NbSrPS2 in P4/mmm by PBEsol+DMFT => maximum PM-phase persistent d-shell moment 0.072 μ_B, highest instantaneous on-site magnetic moment of the d electrons 1.692 μ_B, quasi-particle mass in units of the bare band mass 1.036
C10H10F6ClN2P in C2/m by DD-RSH-CAM (remark: doubtful: the cell may not be fully relaxed) => theoretical Eg (direct) 7.662 eV
Pt2Co3 in P-3m1, -1.5% biaxial strain in the (0001) plane by SOGGA11 => V/N 13.0 Å³ per atom
Co8Ta in I4/mmm by SevenNet-0 (machine-learned potential) => ΔHf -0.07 eV atom⁻¹
V6MnCo in Cmmm, Cmmm order by SOGGA (remark: doubtful: it includes the strain energy of another functional's geometry) => total energy with respect to the P4/mmm-ordered phase 0.026 meV/atom
C4H10S in P1 by DFT-LDA (remark: doubtful: it includes the strain energy of another functional's geometry) => ΔHf -0.28 eV atom⁻¹
ScTi2VO6 in R3 by r2SCAN meta-GGA => ΔHf -3.23 eV atom⁻¹
CuKRb2Cs2As2 in R-3m, on the lattice of Cs2Rb2KCuSb2 by TASK => theoretical bandgap energy 1.73 eV